{"compound": "monoclinic hafnium dioxide", "space_group": "P2_1/c", "system": "C-for-O substitution adjacent to a C-for-O substitution, charge +1, spin 1/2, on the O site with 3 Hf at a mean 2.08 Å and the O site with 3 Hf at a mean 2.08 Å, about C1 symmetry, nucleus: C with 1 C at 1.30 Å and 3 Hf at 2.22 to 2.67 Å, part of the defect, 1.3 Å from the atom with the most spin", "method": "PBEsol on HSE06 geometries", "¹³C Fermi contact term a [MHz]": 9.54, "b(¹³C) (where A∥ = a + 2b) [MHz]": 21.6, "site spin magnetisation (Voronoi-cell integration) [electrons]": 0.243}
{"compound": "Cu (copper)", "space_group": "Fm-3m", "system": "under uniaxial tension along [100], all other stress components relaxed", "method": "PBEsol", "remark": "past the first instability in r2SCAN", "σ_true at 10% tensile strain [GPa]": 11.0, "σ_true at 12.5% tensile strain [GPa]": 14.0, "σ_true at 15% tensile strain [GPa]": 16.9, "σ_true at 17.5% tensile strain [GPa]": 19.5, "σ_true at 20% tensile strain [GPa]": 21.9, "σ_true at 22.5% tensile strain [GPa]": 24.0}
{"compound": "gas-phase reaction Al(CH3CH(CH3)O)(CH3)2 + SiH(OSiH3)3 → AlH(CH3CH(CH3)O)(CH3) + Si(CH3)(OSiH3)3", "system": "second reactant: a molecular model of a hydride; surface modeled: silica", "method": "CCSD(T)//ωB97X-D3(BJ)", "remark": "not checked against measurements", "reaction enthalpy ΔH_r (298 K) [kJ mol⁻¹]": -12.1}
{"compound": "TiN(111) capped with a complete NH layer in place of the next N layer", "system": "reaction N-H* + MoO2Cl2 → N-MoO2Cl* + HCl, supercell area 0.93 nm², p_gas = 10 Pa", "method": "transition-state theory on r2SCAN+rVV10", "remark": "this method missed its lab check on sticking probabilities; crowded by its periodic images; the adsorbed molecule is an ion", "log10 of the net turnover frequency in s⁻¹ at 150 °C, neglecting competing reactions": -2.6, "log10 of the net turnover frequency in s⁻¹ at 250 °C, neglecting competing reactions": -1.6, "log10 of the net turnover frequency in s⁻¹ at 350 °C, neglecting competing reactions": -1.5, "log10 of the net turnover frequency in s⁻¹ at 450 °C, neglecting competing reactions": -1.3}
{"compound": "amorphous oxide of In and Ga in the atomic ratio 3:1", "system": "In atom (bonded to 6 O at 2.09 to 2.33 Å), quenched, defect-free, sample ID 1", "method": "LAK on r2SCAN geometries", "remark": "such values missed their lab check, which had only other elements; a learned potential made the glass; the sign means little, as η is near 1", "¹¹⁵In NQCC (C_Q) [MHz]": 219}
{"compound": "RuCl4* + AlCl3* → AlCl4* + RuCl3* step on the (100) surface of RuAl with Al termination", "method": "harmonic transition-state theory on optB88-vdW//rev-vdW-DF2", "remark": "the same calculation in rev-vdW-DF2 missed its lab check on barriers; a bond is so stretched that an adsorbate may be little more than its pieces; close to its periodic image, so may depend on the cell's size", "log10 of the backward rate constant in site⁻¹ s⁻¹ at 300 °C and unit coverages": 0.1}
{"compound": "polar orthorhombic (Pca21) Hf0.5Zr0.5O2 with Ga on 18.8% of the cation sites and compensating vacancies on 4.69% of the O sites", "system": "fully relaxed, one Hf13Zr13Ga6O61 special quasirandom structure (SQS), single-domain, x_1 along the long axis and x_3 along P, with P referenced to fluorite", "method": "LDA", "remark": "not checked against measurements", "stress-form piezoelectric constant (e33) [C/m2]": -1.47, "stress-form piezoelectric constant (e31) [C/m2]": -0.46, "stress-form piezoelectric constant (e32) [C/m2]": -0.93, "stress-form piezoelectric constant (e15) [C/m2]": 0.09, "stress-form piezoelectric constant (e24) [C/m2]": 0.54}
{"compound": "gas-phase reaction GeH2Br2 → GeHBr2 + H", "method": "ωB97M-V//PBE0-D3(BJ)", "bond-breaking enthalpy at 298 K [kJ mol⁻¹]": 326.7, "ΔG_rxn at 298 K and 1 bar [kJ mol⁻¹]": 290, "ΔG_rxn at 500 K and 1 bar [kJ mol⁻¹]": 264, "ΔG_rxn at 700 K and 1 bar [kJ mol⁻¹]": 237}
{"compound": "Ru (ruthenium metal)", "space_group": "P6_3/mmc", "system": "freestanding 0.64-nm-thick (0001)-oriented thin film, slab of 3 atomic layers, ordered H adlayer (7.9 atoms/nm²) on the top surface", "method": "r2SCAN", "density of states at the Fermi energy per conductor atom [states/(eV atom)]": 0.925}
{"compound": "α-quartz silicon dioxide", "system": "Ag at an interstitial site", "method": "HSE06", "remark": "a lower state may be missing; less sure for a partly filled d or f shell; the host's gap may be too narrow; this method missed its lab check", "(+/−) level relative to the valence band maximum [eV]": 6.07, "(+/−) level's depth below the conduction band minimum [eV]": 1.75}
{"compound": "an isolated pair of neutral In atoms", "system": "lowest electronic state found, relative to the separate atoms", "method": "scalar-relativistic ωB97M-V", "remark": "not checked against measurements", "E_int at R = 1.4 Å [eV]": 49.35, "E_int at R = 1.5 Å [eV]": 32.20, "E_int at R = 1.6 Å [eV]": 21.07, "E_int at R = 1.8 Å [eV]": 8.851, "E_int at R = 2 Å [eV]": 3.335, "E_int at R = 2.2 Å [eV]": 0.801}
{"compound": "Co(CH2CHCH2)(CO)2(ads) → Co(CO)2(ads) + CH2CHCH2(ads) on mixed-terminated (Al/Co) CoAl(110)", "method": "r2SCAN+rVV10//rev-vdW-DF2", "remark": "the same calculation in rev-vdW-DF2 missed its lab check; the energy of spin polarization is rev-vdW-DF2's; no saddle was found on the path; the slab's lower magnetic state isn't used", "ΔE_max of the proposed path vs. adsorbed reactant [eV]": 0.90}
{"compound": "clean AlN(10-10) slab", "system": "Cl atom (in ClMoO2; bonded to Mo, and to Al of the surface) of reacted MoO2Cl2 (split into ClMoO2 (on Al and N) and Cl (on Al)), adsorbed at a surface density of 1.08 × 10¹⁴ per cm²", "method": "r2SCAN on r2SCAN+rVV10 geometries", "remark": "other products may be lower", "ground-state q_Bader(Cl) [e]": -0.74, "net Bader charge of the core-ionized chlorine atom, core-hole charge included [e]": 0.00, "gain in QTAIM electron population of the adsorbate due to the core hole (exaggerates the charge transfer)": 0.26}
{"compound": "the gas-phase dissociation FeCl(CO)4⁻ → Fe(CO)4 + Cl⁻", "method": "ωB97M-V//ωB97X-D3(BJ)", "remark": "not checked against measurements; the double hybrid and the other functionals disagree; a ground state's spin is unsure", "dissociation energy D_0 [eV]": 1.93}
{"compound": "Ru atom inserted into amorphous Zn2SiO4", "system": "averaged over the lowest-energy site in each cell", "method": "r2SCAN", "remark": "not checked against measurements; a learned potential made the glass", "(4+/3+) level relative to the valence band maximum [eV]": 0.45, "(3+/2+) level relative to the valence band maximum [eV]": 1.17, "(2+/+) level relative to the valence band maximum [eV]": 1.49, "(+/0) level relative to the valence band maximum [eV]": 2.25}
{"compound": "clean β-Si3N4(0001) slab", "system": "C atom (in CH3O; bonded to 3 H and O) of reacted MeOH (split into CH3O (on Si) and H (on N)), adsorbed at a surface density of 0.67 × 10¹⁴ per cm²", "method": "r2SCAN+rVV10", "remark": "the surface is metastable, as it has a lower form; other products may be lower", "r(C-H) [Å]": 1.09, "r(C-O) [Å]": 1.42, "vertical distance above the highest heavy atom of the adsorbate-free surface [Å]": 2.0}
{"compound": "InGaZnO4 quenched into the amorphous state at 3 K ps⁻¹", "system": "O atom (bonded to 2 In and 1 Ga; 3.25 Å from the defect) at an O vacancy holding one H (charge +1; as H on metal; the missing O was bonded to 2 In and 1 Zn; nearest metals Zn at 1.8 Å, In at 2.1 Å, In at 2.1 Å, Ga at 3.3 Å and Zn at 3.5 Å)", "method": "r2SCAN", "remark": "such values missed their lab check; a learned potential made the glass", "¹⁷O QCC (C_Q) [MHz]": 5.62, "quadrupolar asymmetry parameter η_Q": 0.31}
{"compound": "the gas-phase reaction Ti(NH2)4 → Ti(NH2)3 + NH2", "method": "a collision-limit estimate on CCSD(T)//PBE0-D3(BJ)", "remark": "not checked against measurements", "log10 of an upper bound on the high-pressure rate constant in s⁻¹ at 200 °C": -21.7, "log10 of an upper bound on the high-pressure rate constant in s⁻¹ at 300 °C": -14.8, "log10 of an upper bound on the high-pressure rate constant in s⁻¹ at 400 °C": -9.9}
{"compound": "Cl-for-O substitution in a monoclinic ZrO2(010) stack with TiN(001) electrodes on both sides", "system": "distance to the outermost electrode plane 2.3 Å, interface 1, neighbours: 1 Ti, 2 Zr, sheet density 9.2×10¹³ cm⁻²", "method": "PBEsol", "remark": "one site in one model; includes another atom's leaving its site", "ΔN_Bader of the electrode due to the defect (positive for electrons gained)": 0.37, "QTAIM atomic charge of Cl [e]": -0.69}
{"compound": "SiHF3* ⟶ SiF3* + H* at the Si-terminated (011) facet of PtSi (lattice constants b < a < c)", "method": "r2SCAN+rVV10//rev-vdW-DF2", "remark": "not checked against measurements", "ΔE_r (each adsorbed species calculated separately) [eV]": -1.47}
{"compound": "tungsten-doped monoclinic Hf0.5Zr0.5O2, S.G. P21/c, cation-site fractions 6.25% W and 3.12% compensating vacancies", "system": "relaxed lattice parameters and positions (zero stress), one Zr15Hf14W2O64 SQS, no configurational averaging", "method": "LDA", "orientationally averaged static dielectric constant, clamped cell": 19.4, "smallest eigenvalue of the static ε_r tensor at zero strain change": 15.8, "intermediate principal static dielectric constant at constant strain": 20.6, "largest principal static dielectric constant at fixed strain": 21.9}
{"compound": "the L12 Al3Sc(111) / about 10 Å of melt-quenched TaN / L12 Al3Sc(111) junction", "system": "the lowest in energy of 3 small samples, listed from the bottom up, close-packed rows parallel, the two leads twinned", "method": "r2SCAN", "remark": "this method missed its lab check; a learned potential made the glass; the film has reacted with the leads", "unrelaxed work of separation at the weakest rigid cut [J/m^2]": 2.54, "relaxed separation work at the cut weakest under rigid separation [J/m^2]": 2.38, "rigid work of separation (between the lower Al3Sc and the TaN) [J/m²]": 3.98, "rigid work of separation (between the TaN and the upper Al3Sc) [J/m²]": 5.67}
{"compound": "amorphous oxide of In and Zn in the atomic ratio 2:1", "system": "O atom (neighbours In at 2.08 Å (which has 3 O), In at 2.12 Å (5 O), In at 2.29 Å (6 O); 2.53 Å from the defect) at an O vacancy (charge +1; the missing O was bonded to 4 In; nearest metals In at 1.7 Å, In at 2.4 Å, In at 2.5 Å, In at 2.8 Å and Zn at 3.6 Å)", "method": "r2SCAN", "remark": "not checked against measurements; a learned potential made the glass; it may ionize in a larger cell; this form is never the stable one in HSE06", "¹⁷O isotropic hyperfine coupling constant [MHz]": -29.5, "smallest-magnitude principal value of the ¹⁷O hyperfine tensor [MHz]": -17.5, "¹⁷O hyperfine principal value (intermediate in magnitude) [MHz]": -17.9, "¹⁷O hyperfine principal value (largest in magnitude) [MHz]": -53.3}
{"compound": "MoH2(EtCp)2 adsorbed on Mo(110)", "method": "rev-vdW-DF2", "remark": "this method missed its lab check", "adsorption energy E_ads (negative = bound) [eV]": -4.77, "formation energy referenced to solid Mo and gas-phase CH4 and H2 [eV]": 9.20}
{"compound": "the hcp Ru(0001) / C40 NbSi2(0001) junction", "system": "listed from the bottom up, matched at 3:1 surface cells, strained by up to 1.2%, close-packed rows parallel", "method": "r2SCAN", "remark": "this method missed its lab check; an idealized interface; a lower structure may exist", "work of adhesion between the lower Ru and the upper NbSi2 [J/m^2]": 5.06}
{"compound": "AlPt", "space_group": "P2_13", "system": "freestanding 0.56-nm-thick (111)-oriented thin film, 8-atomic-layer slab, asymmetrically terminated, top ending in Pt and truncated 0.87 Å above the next Al layer, 300 K, J ∥ [10-1]", "method": "PBEsol + non-self-consistent spin-orbit coupling on rescaled r2SCAN geometries", "remark": "not checked against measurements", "width-normalised ballistic conductance for a chemical potential shift of -0.2 eV [G₀/nm]": 2.86, "width-normalised ballistic conductance for a chemical potential shift of -0.1 eV [G₀/nm]": 3.15, "width-normalised ballistic conductance for a chemical potential shift of +0.1 eV [G₀/nm]": 2.22, "width-normalised ballistic conductance for a chemical potential shift of +0.2 eV [G₀/nm]": 2.45}
{"compound": "aqueous ligand exchange [Fe(H2O)6]³⁺ + C7H3NO4²⁻ → [Fe(C7H3NO4)(H2O)3]⁺ + 3 H2O", "system": "ligand, in any protonation state: dipicolinate", "method": "PBE0-D3(BJ)/SMD//B3LYP-D4 with 12 explicit outer waters", "remark": "the same calculation in ωB97M-V/SMD missed its lab check; the method's mean absolute error on like measurements is 2.2 log units; a structure keeps a stray imaginary mode", "binding constant expressed as log10 K at 25 °C": 19.2}
{"compound": "the reaction Al(N(CH3)2)Br2* → Al(N(CH3)2)Br* + Br* on Al-terminated Al3Ta(110)", "method": "harmonic transition-state theory on optB88-vdW//rev-vdW-DF2", "remark": "the same calculation in rev-vdW-DF2 missed its lab check on barriers", "log10 of the forward rate coefficient in s⁻¹ at 200 °C": 7.2, "log10 of the forward rate coefficient in s⁻¹ at 300 °C": 8.2, "log10 of the forward rate coefficient in s⁻¹ at 400 °C": 8.8, "log10 of the backward rate constant in site⁻¹ s⁻¹ at 300 °C and unit coverages": 11.2, "log10 of the reactive uptake coefficient per gas-surface collision at T = 300 °C": 0.0}
{"compound": "hcp Ru(0001) / Sc-terminated C15 Al2Sc(111) junction", "system": "stacking listed from the bottom, 4:1 coincidence supercell, up to 0.6% strain, close-packed rows aligned", "method": "r2SCAN", "remark": "this method missed its lab check; an idealized interface", "work of adhesion between the lower Ru and the upper Al2Sc [J/m^2]": 4.12}
{"compound": "amorphous phase of In-Ga-Zn-O with 4:1:1 cation stoichiometry", "system": "Ga atom (bonded to 5 O at 1.88 to 2.00 Å), quenched, defect-free, sample ID 2", "method": "r2SCAN", "remark": "such values missed their lab check; a learned potential made the glass", "C_Q(⁷¹Ga) [MHz]": 7.6, "quadrupolar asymmetry parameter η_Q": 0.40}
{"compound": "Mo(NH3)Br on Mo/N-terminated β-Mo2N(001)", "method": "rev-vdW-DF2", "shortest bond from adsorbate Mo to surface Mo [Å]": 2.47, "minimum bond length from adsorbed-species bromine to surface molybdenum [Å]": 2.67, "r(Mo–Br) within the adsorbate [Å]": 2.67, "r(Mo–N) within the adsorbate [Å]": 2.25, "r(N–H) within the adsorbate [Å]": 1.02}
{"compound": "gas-phase reaction ZrI(NMe2)3 → ZrI(NMe2)2 + NMe2", "method": "CCSD(T)//PBE0-D3(BJ)", "remark": "not checked against measurements", "bond-breaking enthalpy at 298 K [kJ mol⁻¹]": 390.2}